Ca6Ni3Pd2Rh (Immm) by PET-OMat-S (machine-learned potential) → bulk modulus 55 GPa
TiOsIrAl (F-43m) by PET-OMAD-S (machine-learned potential) → bulk modulus 233 GPa
Co2GaGe (Fm-3m) by HSEsol → bulk modulus 177 GPa
Mg6Zr2NbPb3 (C2/m) by GGA-PBEsol → bulk modulus 72 GPa
KSrHgAs (F-43m) by PET-MAD-S 1.6 (machine-learned potential) → bulk modulus 31 GPa
Ga3PAsSb (Cm) by PET-OMAD-S (machine-learned potential) → bulk modulus 61 GPa
Na2AcLaSe4 (P2/m) by GGA-PBEsol → bulk modulus 34 GPa
RuCuAl (I4mm) by GGA-PBEsol → bulk modulus 189 GPa
Mn2OsSi (Pmmm) by PET-OMat-S (machine-learned potential) → bulk modulus 175 GPa
IrPt4Al5 (P4/m) by GGA-PBEsol → bulk modulus 207 GPa
Cu2CrS4 (I-42m) by DFT-LDA → bulk modulus 44 GPa
In2AlBAs4 (Amm2) by GGA-PBEsol → bulk modulus 69 GPa
Pd7Zn (Fm-3m) by PET-MAD-S 1.6 (machine-learned potential) → bulk modulus 169 GPa
MnIn2S2Se2 (P1) by GGA-PBEsol → bulk modulus 30 GPa
Ir3Pd3Ge2Si (Amm2) by MACE-MPA-0 (machine-learned potential) (remark: doubtful: the cell is unstable against strain in DFT) → bulk modulus 204 GPa
SrAgP (P-6m2) by GGA-PBEsol → bulk modulus 64 GPa
ZrRuAuZn (Pmmm) by GGA-PBEsol → bulk modulus 177 GPa
Ti4Zn3Hg (I4/mmm) by GGA-PBEsol → bulk modulus 120 GPa
SrAl2As2 (P63/mmc) by GGA-PBEsol → bulk modulus 59 GPa
Nb2VMo (Fm-3m) by BEEF-vdW → bulk modulus 192 GPa
Rh3Ga (P63/mmc) by PET-MAD-S 1.6 (machine-learned potential) → bulk modulus 222 GPa
BiInS2 (R3m) by PET-OMat-S (machine-learned potential) → bulk modulus 24 GPa
Ti2Pb (Cmcm) by GGA-PBEsol → bulk modulus 112 GPa
PbGe3O8 (R-3) by GGA-PBEsol → bulk modulus 201 GPa